Simulation summary

## orthorhombic Cs₄Cu₃F₈ (#71)
DFT-PBE results
volumetric mass density: 4.02 g cm⁻³
energy above the convex hull of competing phases: 71 meV/atom
cohesive energy: 3.56 eV atom⁻¹

## ScTa2B6 (R-3m)
DFT-PBE results
magnetic moment per atom: 0.0 μ_B/atom

## orthorhombic MnGa₂ (#65)
r2SCAN+rVV10 results
mean atomic volume: 15 Å³ per atom

## tetragonal CoNbO₄ (#113)
r2SCAN+U results
calculated bandgap: 2.1 eV

## orthorhombic KAuO₂ (#63)
DFT-PBE results
E_form: -0.8 eV atom⁻¹

## tetragonal UNI (#129)
DFT-HSE06 results
calculated direct gap E_g^dir: 0.85 eV

## Ni3V2O8 (Cmce)
r2SCAN+rVV10 results
volumetric mass density: 4.98 g cm⁻³
cohesive energy: 5.65 eV atom⁻¹
expt.: density = 4.86 g/cm³ (powder, X-ray density, X-ray and neutron diffraction)

## La2MnVO6 (R-3), element: Mn
PBEsol+U+V (U and V by linear response) results
maximum atomic moment m_max within PBEsol+U+V: 4.10 μ_B